First-principles data

additional B atom in a-MoN, in one cell, at the highest saddle of the easiest endless path, with nearby atoms N 2.09, Mo 2.10, Mo 2.16, Mo 2.19, Mo 2.19, Mo 2.22 Å away; r²SCAN (remark: a learned potential made the glass; no mode is imaginary here, as the unstable one also moves the host); lowest of the three B vibrational frequencies with host atoms fixed 358 cm⁻¹; frequency of the second-lowest of the three boron vibrational modes with the host held fixed 608 cm⁻¹; ω_max of the three B vibrational modes in the frozen-host approximation 702 cm⁻¹
splitting of AlH2(CH2CHCH2)* into AlH2* + CH2CHCH2* on the mixed aluminum/nickel-terminated NiAl(110) surface; RPBE//rev-vdW-DF2 (remark: this method puts whole depositions too far uphill); energy of reaction with all species adsorbed separately 0.51 eV
hydrolysis of the Si–N bond in the silicon nitride cluster model Si(NH2)2F-NHSiH3 by water in aqueous solution, in neat water with 6 additional explicit waters, associative route; LC-ωPBE-D3(BJ)/SMD//B3LYP-D4 (remark: this method missed its lab check; ωB97M-V's Si-N barriers are far below those from measured etch rates); Gibbs free energy barrier at 25 °C (largest rise from the reactants or any preceding minimum) 55.9 kJ mol⁻¹; log10 k (Eyring, per bond, k in s⁻¹, 25 °C, pure water) 3.0
bare α-Al2O3(0001), ordered monolayer of the phosphonic acid C4H11O3P (R-PO(OH)2 → RPO3H* + H*, R = butyl, H* on a surface anion), 2.56 molecules per nm², 1 per cell; rev-vdW-DF2 (remark: this kind of calculation missed its lab check; protons moved, so the layer isn't quite the equation's product; includes a rearrangement of the surface); monolayer thickness (top atom of the uncoated surface to top atom of the molecules, excluding H) 7.5 angstrom
low-density amorphous InGaZnO4 (4.75 g/cm³), Zn atom (bonded to 4 O; 2.35 Å from the defect) at interstitial H (charge +1; as a hydroxyl; nearest metals Ga at 2.2 Å, Zn at 2.3 Å, Zn at 2.4 Å, In at 3.1 Å and Ga at 3.1 Å); r²SCAN (remark: not checked against measurements; a learned potential made the glass; includes a lasting rearrangement of the glass; without the cell's charged background, about 0.2 eV higher per unit of positive charge; with the core hole its sign may differ); initial-state ΔBE(Zn 1s) vs. the Zn mean in the defect-free film 0.32 eV; initial-state ΔBE(Zn 1s) vs. the same atom without the defect 0.24 eV
gas-phase dissociation SiCl3(OPh)⁻ → SiCl2(OPh)⁻ + Cl; ωB97M-V//ωB97X-D3(BJ) (remark: not checked against measurements); dissociation energy at 0 K 2.47 eV
substitutional Br at the Al site 4.1 Å below the Al/Co-terminated CoAl(110) surface; rev-vdW-DF2 (remark: this method missed its lab check on pure metals); reaction energy for substituting Br for Al, consuming HBr(g) and yielding ½ H2(g) and Al(s) 5.32 eV
COH on the mixed cobalt/silicon-terminated CoSi (100) surface; r2SCAN+rVV10//rev-vdW-DF2 (remark: the same calculation in rev-vdW-DF2 missed its lab check; the slab's lower magnetic state isn't used); energy of formation from CH4(g), H2O(g) and H2(g) 2.32 eV
gaseous RuCl3(OH)⁻, quartet, anion of: trichloro(hydroxo)ruthenium; ωB97X-D3(BJ); largest ∠Cl–Ru–O 177 deg
amorphous oxide of In and Ga in the atomic ratio 3:1, In atom (neighbours O at 2.15, 2.18, 2.23, 2.24, 2.27 and 2.36 Å; nearest metal Ga at 3.22 Å; 2.99 Å from the defect) at interstitial H (charge +1; as a hydroxyl; nearest metals In at 2.6 Å, In at 2.7 Å, In at 2.8 Å, In at 2.9 Å and In at 3.0 Å); HSE06 ΔSCF on r2SCAN geometries (remark: not checked against measurements; a learned potential made the glass; includes a lasting rearrangement of the glass; without the cell's charged background, about 0.2 eV higher per unit of positive charge); indium 3d core-level binding energy minus its mean value in the film without defects 0.56 eV
surface reaction HCN(a) → CN(a) + H(a) on the Si termination of hexagonal MoSi2(10-11); r2SCAN+rVV10//rev-vdW-DF2 (remark: the same calculation in rev-vdW-DF2 missed its lab check; the surface itself rearranges; no saddle, as the path falls straight to the products); maximum energy along the proposed reaction path, relative to the adsorbed reactant 1.33 eV; apparent barrier along the proposed path, referenced to the gas-phase reactant -0.96 eV
the gas-phase dissociative ionization e⁻ + IrCp(PMe3) → Ir(PMe3)⁺ + Cp + 2 e⁻; ωB97M-V//ωB97X-D3(BJ) (remark: not checked against measurements); thermochemical threshold at 0 K 9.75 eV
otherwise adsorbate-free Si(001)-(2×1), reaction AlCl2* → AlCl* + Cl* (decomposition of an adsorbed fragment; the group's Cl moves to a surface Si atom that is two bonds from its site, and its Al atom bonds to a surface Si atom that is three or more bonds from its site) at the two atoms of one dimer (Si-AlCl2 and Si-Cl), 2.36 nm² supercell; transition-state theory on RPBE//r2SCAN+rVV10 (remark: r2SCAN+rVV10 missed its lab check on barriers; the saddle may be that of another motion; the surface rearranged as it relaxed); log k (base 10, s⁻¹) relative to an intermediate as the starting state, T = 400 °C 10.7; log k (base 10, s⁻¹) relative to an intermediate as the starting state, T = 600 °C 11.2; log k (base 10, s⁻¹) relative to an intermediate as the starting state, T = 800 °C 11.5; log k (base 10, s⁻¹) relative to an intermediate as the starting state, T = 1000 °C 11.7
Si dangling bond back-bonded to two Si and one O near the Al2O3/Si(001) interface, 0.6 Å into the Si from interface 2, the lower (001) face of Si against Al2O3, total charge 0, reaction: Si• + H2 → Si-H + H; LC-ωPBE + transition-state theory with a kT/h prefactor (remark: one path at one site in one model; the released atom ends up bonded, not free; the same calculation in HSE06 missed its lab check); log₁₀ of the forward reaction rate (s⁻¹) including zero-point energy at 125 °C 3.1; log₁₀ of the forward reaction rate (s⁻¹) including zero-point energy at 400 °C 7.3
gaseous SbCl3(thf), thf: tetrahydrofuran; PBE0-D3(BJ); minimum Sb-Cl distance from the central atom to a ligand 2.353 angstrom; r_max(Sb–Cl), central atom to ligand 2.367 angstrom; Sb-O bond length (central atom to ligand) 2.714 angstrom; central Sb atomic charge from intrinsic atomic orbitals 1.10 e; net Bader charge on the Sb center 1.66 e
vdW bilayer of Ga2S3 with α-In2Se3-type layers stacked AcBbA BcCaB and their four-coordinate sides in contact, sites labeled bottom to top, uppercase for anions and lowercase for cations; optB86b-vdW (remark: not checked against measurements); calculated band gap 1.55 eV
hydrogen adatom on the (10-11) surface of ruthenium; RPBE//rev-vdW-DF2 (remark: the same calculation in rev-vdW-DF2 missed its lab check); formation energy referenced to gas-phase H2 -0.53 eV
gas-phase reaction SiHMe(OEt)2 → SiHMe(OH)(OEt) + C2H4; r2SCAN-D4//PBE0-D3(BJ) (remark: not checked against measurements); one-step activation enthalpy at 298 K 242.9 kJ mol⁻¹
ZnF2(110) with a single ZnF2 unit added, reaction Zn* + F* + Al(CH3)3(g) → Zn(CH3)* + AlF(CH3)2(g) at the added Zn atom (originally bonded to 5 F), 1.65 nm² supercell; RPBE//r2SCAN+rVV10 (remark: not checked against measurements); reaction energy of the ligand uptake step -1.51 eV
amorphous oxide of In and Zn in the atomic ratio 5:1, In atom (bonded to 6 O; 3.89 Å from the defect) at an O vacancy holding two H (charge 0; as two H on metals; the missing O was bonded to 4 In and 1 Zn; nearest metals Zn at 1.7 Å, In at 2.4 Å, In at 2.6 Å, In at 2.7 Å and In at 2.7 Å); HSE06 on r2SCAN geometries (remark: such values missed their lab check, which had only other elements; a learned potential made the glass); ¹¹⁵In NMR quadrupolar coupling parameter C_Q 216 MHz
2H-WSe2 in #194, As at the Se position (As_{Se}); r2SCAN+rVV10; Q_Bader(As), q = -1 -0.47 e
gaseous InH(OH)2, name: hydridodihydroxoindium; binary-encounter-Bethe (BEB) theory on Hartree-Fock orbitals with an ωB97M-V threshold (remark: not checked against measurements); total electron-impact ionization cross section at 100 eV 7.77 Å²; total electron-impact ionization cross section at 200 eV 6.74 Å²; total electron-impact ionization cross section at 500 eV 4.30 Å²; total electron-impact ionization cross section at 1000 eV 2.71 Å²
amorphous Ga-Zn oxide (Ga:Zn = 2:1), O atom (bonded to 3 Ga; 3.23 Å from the defect) at interstitial H (charge -1; as H on metal; nearest metals Ga at 1.6 Å, Zn at 1.8 Å, Ga at 2.9 Å, Ga at 3.2 Å and Zn at 3.2 Å); HSE06 on r2SCAN geometries (remark: such values missed their lab check; a learned potential made the glass; usually not the lowest form at this charge; includes a lasting rearrangement of the glass); ¹⁷O quadrupole coupling constant (C_Q) 6.11 MHz
pristine iridium (111) substrate, Sn atom (in C6H18N3Sn; bonded to 3 N, and to Ir of the surface) of reacted Sn(NMe2)4 (split into C6H18N3Sn (on Ir) and C2H6N (on Ir)), adsorbate coverage of 0.98 per nm²; PBEsol ΔSCF on r2SCAN+rVV10 geometries (remark: not checked against measurements; other products may be lower); core-level Sn 3d5/2 binding-energy shift (relative to Sn bonded to 4 N in gaseous Sn(NMe2)4, after adding the adsorbate-free surface's work function) -0.05 eV
the gas-phase dissociative electron attachment e⁻ + SeOF → SeF + O⁻; PBE0-D3(BJ)//ωB97X-D3(BJ) (remark: not checked against measurements); thermochemical threshold at 0 K 2.98 eV
interstitial O2 molecule in a-InZnO with In:Zn = 1:1, at a site beside a void where it rests at charge 0 as a triplet O2 molecule, with O bonded to In at 2.60 Å, and O bonded to Zn at 2.29 Å, Zn at 2.40 Å, Fermi level at the conduction band minimum, against O2 gas; r²SCAN (remark: a learned potential made the glass; not checked against measurements, and a related check on crystals missed; without dispersion; one site in one model; in a larger cell the conduction band may take its electrons); energy required to form the defect in charge state -2 1.01 eV
surface-hydroxylated anatase TiO2(001) (4.7 OH_t/nm²), N atom (bonded to 2 C and Si, and to Ti of the surface) of intact adsorbed SiMe3(NMe2), adsorbate coverage of 0.78 per nm²; PBEsol ΔSCF on r2SCAN+rVV10 geometries (remark: its lab check passed, but had no case like this; the real surface's full reconstruction is left out; at best metastable, as a reacted form is lower); E_B(N 1s) (adsorbate-free surface E_vac = 0, calibrated to one experimental line) 404.21 eV
polar orthorhombic (Pca21) ZrO2 with Ba on 3.12% of the cation sites and compensating vacancies on 1.56% of the O sites, (001) film at +2% biaxial strain, one quasi-random Zr31BaO63 cell, uniform polarization reversal through the tetragonal structure; HSE06 on r2SCAN+rVV10 geometries (remark: not checked against measurements; the tetragonal structure is no minimum here, so the path may pass by others); energy barrier to polarisation reversal, ΔE_b 28.1 meV per formula unit
Cu in #225, compressive loading in the [100] direction, uniaxial stress state; r²SCAN; strain perpendicular to both the compression axis and [010] at 0.8% axial shortening 0.3 %; strain perpendicular to both the compression axis and [010] at 2% axial shortening 0.9 %; strain perpendicular to both the compression axis and [010] at 4% axial shortening 1.8 %; strain perpendicular to both the compression axis and [010] at 6% axial shortening 2.9 %; strain perpendicular to both the compression axis and [010] at 7% axial shortening 3.4 %; strain perpendicular to both the compression axis and [010] at 7.5% axial shortening 3.7 %
gas-phase dissociative ionization e⁻ + TiF4(thf) → TiF3(thf) + F⁺ + 2 e⁻, thf: tetrahydrofuran; r2SCAN-D4//ωB97X-D3(BJ) (remark: not checked against measurements); thermochemical threshold at 0 K 23.39 eV
N_S–V_S complex with the vacancy across the layer in free-standing monolayer 2H-WS2; rev-vdW-DF2 (remark: a lower bound, as the guest's own compounds aren't counted; not checked against measurements); E_form of the neutral defect, W-rich, N reference: N2 gas 1.73 eV; E_form of the neutral defect, S-rich, N reference: N2 gas 4.22 eV
TaN in P-6m2, He trapped at a vacancy of N; r²SCAN (remark: not checked against measurements); base-10 logarithm of the number of vacancies per host atom needed to bind half of the helium atoms at 100 °C -22.5; base-10 logarithm of the number of vacancies per host atom needed to bind half of the helium atoms at 400 °C -13.1; base-10 logarithm of the number of vacancies per host atom needed to bind half of the helium atoms at 800 °C -8.8